[RPBE ΔSCF on r²SCAN+rVV10 geometries] bare Mo(110) surface, C atom (bonded to 3 H and C; one of 4 alike) of intact adsorbed Si(OEt)4, surface concentration Γ = 0.89 nm⁻² (remark: its lab check passed, but had no case like this; partly dissociated, with a bond stretched by over 18%; the hole is probably overscreened in this small cell; a charge-transfer final state, so the main line may lie higher): C 1s BE (vs. EF, one-point calibration to experiment) = 285.73 eV
[r²SCAN ΔSCF on r²SCAN+rVV10 geometries] amorphous SiO₂ with a surface Si-CH₃ density of 4.1 nm⁻², C atom (in CO2; bonded to 2 O, and to C of the surface) of reacted CO2 (turned into C2H3O2 (with CH3 from the slab, on Si)), surface concentration Γ = 0.69 nm⁻² (remark: its lab check passed, but had no case like this; one small patch, and a learned potential made the glass; other products may be lower): BE(C 1s) relative to E_vac of the surface prior to adsorption (single-line experimental calibration) = 294.01 eV
[PBEsol ΔSCF on r²SCAN+rVV10 geometries] a-Al₂O₃ (7.2 OH/nm²), C atom (bonded to 2 N, and to Al of the surface) of intact adsorbed 1,3-dimethylimidazol-2-ylidene, surface concentration Γ = 0.90 nm⁻² (remark: one small patch, and a learned potential made the glass; the surface is metastable, as it has a lower form): BE(C 1s) relative to E_vac of the surface prior to adsorption (single-line experimental calibration) = 291.36 eV
[r²SCAN ΔSCF on r²SCAN+rVV10 geometries] bare monoclinic HfO2(001), C atom (in C5H7O2; bonded to H and 2 C) of reacted acetylacetone (enol) (split into C5H7O2 (on Hf) and H (on O)), coverage 0.95 per nm² (remark: its lab check passed, but had no case like this; the surface is metastable, as it has a lower form; other products may be lower): BE(C 1s) relative to E_vac of the surface prior to adsorption (single-line experimental calibration) = 290.53 eV
[PBEsol ΔSCF on r²SCAN+rVV10 geometries] bare Ir(111) surface, C atom (bonded to H and 2 C, and to Ir of the surface; C-C 1.49 to 1.52 Å, C-surface Ir 2.19 Å) of intact adsorbed RuCp2, surface concentration Γ = 0.98 nm⁻² (remark: its lab check passed, but had no case like this; partly dissociated, with a bond stretched by over 18%; at best metastable, as a reacted form is lower): C 1s BE (vs. EF, one-point calibration to experiment) = 284.20 eV
[RPBE ΔSCF on r²SCAN+rVV10 geometries] clean (100) facet of the cubic polymorph of TaN (distorted structure), C atom (bonded to 3 H and N; one of 6 alike) of intact adsorbed HfCp(NMe2)3, surface concentration Γ = 0.65 nm⁻² (remark: its lab check passed, but had no case like this; the thin slab distorts; the surface is metastable, as it has a lower form; the slab is probably too thin, so it may be 0.4 eV off; a bond of the surface opens): C 1s BE (vs. EF, one-point calibration to experiment) = 286.08 eV
[PBEsol ΔSCF on r²SCAN+rVV10 geometries] pristine RuAl (110) facet, C atom (in C2H6Si; bonded to 3 H and Si; one of 2 alike) of reacted SiMe3Cl (split into C2H6Si (on Ru), CH3 (on Ru) and Cl (on Al and Ru)), surface concentration Γ = 1.00 nm⁻² (remark: its lab check passed, but had no case like this; other products may be lower): C 1s BE (vs. EF, one-point calibration to experiment) = 283.54 eV
[HSE06 ΔSCF on r²SCAN+rVV10 geometries] clean Si(100)-p(2×2) surface with asymmetric dimers, C atom (bonded to 3 H and N; one of 6 alike) of intact adsorbed SiH(NMe2)3, surface concentration Γ = 0.85 nm⁻² (remark: its lab check passed, but had no case like this; at best metastable, as a reacted form is lower): BE(C 1s) relative to E_vac of the surface prior to adsorption (single-line experimental calibration) = 292.66 eV
[RPBE ΔSCF on r²SCAN+rVV10 geometries] gaseous (tert-butylimido)tris(diethylamido)niobium (Nb(NtBu)(NEt2)3), C atom (bonded to 2 H, N and C; one of 6 alike), isolated, in vacuum (remark: its lab check passed, but lacked some of these elements): C 1s XPS binding energy on the vacuum scale with single-line experimental calibration = 290.65 eV, C 1s binding energy shift relative to C bonded to 4 H in gas-phase CH₄ = -0.19 eV
[PBEsol ΔSCF on r²SCAN+rVV10 geometries] uncovered (111) face of CoSi₂ with a terminal silicon–cobalt–silicon trilayer, C atom (bonded to 2 H and 2 C) of intact adsorbed EtCOOH, surface concentration Γ = 0.91 nm⁻² (remark: its lab check passed, but had no case like this; at best metastable, as a reacted form is lower; the hole is probably overscreened in this small cell; a charge-transfer final state, so the main line may lie higher): C 1s BE (vs. EF, one-point calibration to experiment) = 286.10 eV
[HSE06 ΔSCF on r²SCAN+rVV10 geometries] β-Si3N4(0001) with 6.0 NH2 and 6.0 NH per nm², C atom (in C4H10Ga; bonded to 2 H, C and Ga; one of 2 alike) of the adsorbed product of the step N-H* + GaEt3 → N-GaEt2* + C2H6, coverage 0.67 per nm² (remark: its lab check passed, but had no case like this; the product may have lower forms): BE(C 1s) relative to E_vac of the surface prior to adsorption (single-line experimental calibration) = 287.27 eV
[r²SCAN ΔSCF on r²SCAN+rVV10 geometries] bare Ru(0001) surface, C atom (in C3NiO3; bonded to O and Ni) of the adsorbed product of the step Ni(CO)4 → Ni(CO)3* + CO*, surface concentration Γ = 0.99 nm⁻² (remark: its lab check passed, but had no case like this; the product may have lower forms): C 1s BE (vs. EF, one-point calibration to experiment) = 285.79 eV